formula & space group & case & functional & result \\
\hline
beryllium & P6$_{3}$/mmc, hexagonal & in tension along [2-1-10], other stresses relaxed & r2SCAN & strain energy (at 1% tensile strain) 0.8 meV/atom; strain energy (at 2.5% tensile strain) 4.6 meV/atom; strain energy (at 5% tensile strain) 17.1 meV/atom; strain energy (at 7.5% tensile strain) 35.5 meV/atom; strain energy (at 10% tensile strain) 58.2 meV/atom; strain energy (at 12.5% tensile strain) 83.2 meV/atom \\
aluminum antimonide & F$\bar{4}$3m, cubic & in tension along [110], other stresses relaxed & r2SCAN & strain energy (at 15% tensile strain) 134.2 meV/atom; strain energy (at 17.5% tensile strain) 173.7 meV/atom; strain energy (at 20% tensile strain) 215.6 meV/atom; strain energy (at 22.5% tensile strain) 258.5 meV/atom; strain energy (at 25% tensile strain) 301.0 meV/atom; strain energy (at 27.5% tensile strain) 342.0 meV/atom \\
molybdenum & Im$\bar{3}$m, cubic & ordered Ca-for-Mo substitution (1 per 16 Mo sites), neutral Mo15Ca cell of symmetry Pm-3m, in tension along [100], other stresses relaxed & r2SCAN & strain energy (at 1% tensile strain) 1.7 meV/atom; strain energy (at 2.5% tensile strain) 10.2 meV/atom; strain energy (at 5% tensile strain) 38.5 meV/atom; strain energy (at 7.5% tensile strain) 80.8 meV/atom; strain energy (at 10% tensile strain) 133.4 meV/atom; strain energy (at 12.5% tensile strain) 192.2 meV/atom \\
boron arsenide & F$\bar{4}$3m, cubic & in shear on (111) along [1-10], other stresses relaxed & r2SCAN & strain energy (at 21% shear strain) 208.8 meV/atom; strain energy (at 24.5% shear strain) 273.0 meV/atom; strain energy (at 28% shear strain) 341.1 meV/atom; strain energy (at 31.5% shear strain) 409.8 meV/atom; strain energy (at 35% shear strain) 478.1 meV/atom; strain energy (at 38.5% shear strain) 541.5 meV/atom \\